{"compound": "InGaZnO4 (amorphous, quench rate = 3 K/ps)", "system": "O vacancy (charge +1; the missing O was bonded to 3 Ga; nearest metals Ga at 1.8 Å, Ga at 2.0 Å, Ga at 2.4 Å, Ga at 2.8 Å and Zn at 3.4 Å)", "method": "HSE", "remark": "not checked against measurements; a learned potential made the glass", "energy of charge state q minus the mean energy of states q−1 and q+1 (q is never stable when positive) [eV]": 1.88}
{"compound": "a-SiO2 (4.1 OH/nm²)", "system": "N atom (in a molecule with no bond to the surface; bonded to 3 C; accepting an H bond from O) of intact adsorbed NMe3, coverage 0.69 per nm²", "method": "r2SCAN+rVV10", "remark": "one small patch, and a learned potential made the glass; the surface is metastable, as it has a lower form; at best metastable, as a reacted form is lower", "shortest N-C bond distance [Å]": 1.46, "max. N-C bond distance [Å]": 1.47, "H···acceptor distance of the hydrogen bond accepted from O [Å]": 1.46, "z coordinate relative to the highest non-hydrogen atom of the slab without adsorbate [Å]": 0.8}